At the r²SCAN+rVV10 level, Ca2SbI in R-3m shows a volumetric mass density of 4.00 g/cc, a formation energy ΔE_cp relative to the most competing phases of 14 meV atom⁻¹ and an atomisation energy per atom of 3.65 eV atom⁻¹.
According to DFT (PBE), La3Ga in P6_3/mmc, no. 194 has a net transport spin polarization along the majority-spin direction of 0.0 %.